DFT results

Sn2PbBaO6 (Amm2), biaxially strained by +1% in the (001) plane, cell otherwise fixed by PBEsol -> me* 0.22 m0